First-principles data

crystal  space group  case  theory  remark  result
tetragonal Sn(SO₄)F₂  #85  -  r2SCAN+rVV10  -  density 3.16 g/cm³; energy above competing phases 31 meV/atom; cohesive energy 4.26 eV/atom
orthorhombic Zr₂Ni₃Si₅  #72  (101) surface, spin-restricted  DFT (r2SCAN)  -  work function 4.4 eV
tetragonal SrBeF₄  #88  -  DFT (r2SCAN)  -  formation energy -3.9 eV per atom
monoclinic TlRhO₂(OH)₂  #7  -  the RPA on parting layers (on PBEsol's orbitals, with r2SCAN+rVV10's spacing and relaxation)  -  exfoliation energy by the RPA 62.1 meV/Å²
ZnScAlO4  R3m  -  DFT (r2SCAN)  -  shear modulus 75 GPa; Young's modulus 198 GPa
triclinic InAlSi₂Se₄S₂  #1  -  r2SCAN+rVV10  -  volume 25 Å³ per atom
hexagonal Tc₃Ni  #194  (0001) surface, spin-restricted  DFT (r2SCAN)  -  surface energy 2.8 J/m²
monoclinic NiSe₂O₇  #4  -  r2SCAN+U+rVV10  -  formation energy -0.8 eV per atom
tetragonal Li₂MgGeSe₄  #82  -  evGW0  -  computed band gap 4.0 eV
trigonal Ge₂As₂Te₅  #164  -  rev-vdW-DF2  -  net magnetic moment 0.0 μB per atom
Co3Ge2O5Cl4  Cm  -  r2SCAN+U+rVV10  -  density 4.16 g/cm³; energy above competing phases 63 meV/atom
trigonal NiCo₂MnNb₂O₉  #147  -  r2SCAN+rVV10  -  formation energy -2.1 eV per atom
Ga2Al7  R-3m  -  DFT (r2SCAN)  -  volume 16 Å³ per atom
monoclinic Ti₁₃S₁₄  #6  -  DFT (r2SCAN)  -  density 4.26 g/cm³; energy above competing phases 37 meV/atom; cohesive energy 5.40 eV/atom; states at Fermi level 0.21 per eV per atom
triclinic Lu₄Al₂C₅  #2  He interstitial  DFT (r2SCAN)  -  change of the cell's net moment with one He atom added 0.00 μB
rhombohedral TlRhGeS₄  #148  -  DFT (r2SCAN)  -  density 4.71 g/cm³; energy above competing phases 42 meV/atom; cohesive energy 3.80 eV/atom
triclinic Zn₃₀OTe₂₄S₅  #1  -  HSEsol  -  volume 26 Å³ per atom
Mg3(AsO4)2  P21/c  -  hybrid DFT (HSE06)  -  volume 13 Å³ per atom
tetragonal Ni₆SnSb  #123  -  DFT (r2SCAN)  -  formation energy -0.1 eV per atom
orthorhombic WCo₂Rh  #63  (001) surface  DFT (r2SCAN)  -  surface energy 2.6 J/m²
monoclinic Sc₄Hf₂C₅  #12  oxygen dissolved at low concentration  DFT (PBEsol)  -  heat of solution of O on C's site -6.79 eV; heat of solution of O on C's site at saturation -0.24 eV; change of volume by one atom of O on C's site -4.5 Å³
trigonal Li₈Ti₁₈N₂₇  #162  -  DFT (r2SCAN)  -  volume 10 Å³ per atom
NaIn5Se4S4  F-43m  -  r2SCAN+rVV10  -  net magnetic moment 0.0 μB per atom
hexagonal Ac₂TeSe  #194  -  r2SCAN+rVV10  -  shear modulus 28 GPa; Young's modulus 74 GPa
Mn2FeRh3Sb2  P-4m2  -  DFT (r2SCAN)  -  net magnetic moment 1.4 μB per atom
orthorhombic WSi₂  #70  -  DFT (r2SCAN)  metallic, and in good metals electrons carry most of the heat  Debye mean of the sound speeds 4.85 km/s; highest sound speed in any direction 7.49 km/s; lowest sound speed in any direction 4.03 km/s; acoustic impedance of a polycrystal 70.0 MRayl; least lattice thermal conductivity at 300 K by Cahill's model 1.26 W/(m K)
trigonal Ti₇W₆O₃₀  #143  -  DFT (r2SCAN)  -  density 6.01 g/cm³; energy above competing phases 74 meV/atom; cohesive energy 6.58 eV/atom; states at Fermi level 0.22 per eV per atom
cubic LiRhAl₂  #225  (111) surface, sites: 2  RPA, on RPBE's structures  -  adsorption energy of CO in the RPA -0.66 eV
hexagonal BiAl(BO₃)₂  #176  -  DFT (r2SCAN)  -  volume 10 Å³ per atom
rhombohedral GaAlO₃  #155  -  DFT (r2SCAN)  -  net magnetic moment 0.0 μB per atom
YCu6Ga6  Immm  -  DFT (r2SCAN)  -  volume 14 Å³ per atom
Cs3YRu4Si2P2  P4/nmm  (001) surface  r2SCAN+rVV10  -  surface energy 0.1 J/m²